formula & case & functional & remark & Arrhenius desorption energy E_des of the gaseous product, T = 250 °C [eV] & log10 k_des (k_des in s⁻¹) for the gaseous product at 250 °C \\
\hline
methylated amorphous SiO2 (a model of SiOCH), with 2.8 Si-CH3 and 1.4 OH per nm² & reaction O-H* + AlEt3 → O-AlEt2* + C2H6 (AlEt3 = triethylaluminium), 1.45 nm² cell, gas at 10 Pa & transition-state theory on HSE06-D3(BJ)//r2SCAN+rVV10 & not checked against measurements; one patch of a glass that a learned potential made; the slab may have a lower form & 0.38 & 11.2 \\
β-Si3N4(0001) with 6.0 OH and 6.0 NH per nm² & reaction O-H* + Ru(EtCp)(dmpd) → O-Ru(EtCp)* + Hdmpd (Ru(EtCp)(dmpd) = (2,4-dimethylpentadienyl)(ethylcyclopentadienyl)ruthenium), 1.50 nm² cell, gas at 10 Pa & transition-state theory on HSE06-D3(BJ)//r2SCAN+rVV10 & not checked against measurements; the slab has a lower form & 1.35 & 7.9 \\